Simulation summary

| formula | symmetry | method | net magnetic moment [μB per atom] |
|---|---|---|---|
| TiFeH3 | Cmcm | r2SCAN meta-GGA | 0.0 |
| NaYTc2O6 | R3 | r2SCAN meta-GGA | 0.0 |
| Zr3Rh3Sn2Bi | Imm2 | r2SCAN meta-GGA | 0.0 |
| K2Au15Pb2 | R-3m | r2SCAN meta-GGA | 0.0 |
| Cs2NaBiCl6 (cesium sodium bismuth chloride) | P-3m1 | r²SCAN+rVV10 | 0.0 |
| MnSc2O2I4 | P-4m2 | r²SCAN+rVV10 | 0.0 |
| Y3Mn4ZnGa | C2/m | r²SCAN+rVV10 | 0.0 |
| Cs2CrF4 | Immm | r²SCAN+U | 0.0 |